Crystal; Symmetry; System; Functional; Remark; Result
hydroxylated w-ZnO(10-10), 3.0 OH_t + 3.0 OH_b + 3.0 H2O per nm²; -; "surface O atom (bonded to 3 Zn, and to B of the adsorbate; 1.5 Å below the adsorbate-free surface's top heavy atom) beside the adsorbed product of the step O-H* + BCl3 → O-BCl2* + HCl, adsorbed at an areal density of 0.75/nm²"; r²SCAN on r²SCAN+rVV10 geometries; the product may have lower forms; "Q_Bader of O (ground state) -1.45 e; Q_Bader of O (final state, incl. core-hole charge) -0.89 e"
beta-gallium oxide; C2/m; calcium–indium defect pair (Ca_Ga–In_Ga), q = -1, 6-fold coordinated Ga site, host Ga–O bond lengths 1.94–2.07 Å; r2SCAN; -; "mean Bader charge per atom for 2 O atoms lying 1.5 Å from the defect center -1.33 e; mean Bader charge per atom for 2 O atoms lying 2.5 Å from the defect center -1.31 e; mean Bader charge per atom for 2 O atoms lying 2.7 Å from the defect center -1.31 e; mean Bader charge per atom for 2 Ga atoms lying 2.7 Å from the defect center 2.00 e; mean Bader charge per atom for 3 O atoms lying 3.4 Å from the defect center -1.31 e; Bader partial charge q on one oxygen atom lying 3.5 Å from the defect center -1.32 e"
MgO; Fm-3m; B on Mg's site next to Sc on Mg's site, charge 0, atom: O with 1 B at 1.50 Å and 4 Mg at 2.08 to 2.33 Å, 1.5 Å from the defect; r2SCAN; -; "QTAIM atomic charge of O in the ground state -1.68 e; change in O Bader charge relative to the perfect crystal -0.01 e"
bare Ge(100) in the p(2×2) buckled-dimer reconstruction; -; O atom (bonded to C, and to Ge of the surface) of intact adsorbed EtCOOH, adsorbed at an areal density of 0.78/nm²; r²SCAN on r²SCAN+rVV10 geometries; -; Q_Bader of O (ground state) -1.23 e